hexagonal TaRu7 (#187), carbon in an interstitial position by r²SCAN => binding energy of a single interstitial C atom -0.47 eV, relaxation volume of one C interstitial 7.3 Å^3, net cell magnetic moment change ΔM for one added C atom 0.00 μ_B
monoclinic Co8Ni3 (#12), carbon in an interstitial position by r²SCAN => binding energy of a single interstitial C atom -1.22 eV, relaxation volume of one C interstitial 6.7 Å^3, net cell magnetic moment change ΔM for one added C atom -1.48 μ_B
orthorhombic Pt2Cu (#62), carbon in an interstitial position by r²SCAN (remark: sensitive to the k-mesh) => binding energy of a single interstitial C atom -2.03 eV
Zr7O8N4 (P1), interstitial C by r²SCAN => binding energy of a single interstitial C atom -3.64 eV, relaxation volume of one C interstitial 4.7 Å^3, net cell magnetic moment change ΔM for one added C atom 0.00 μ_B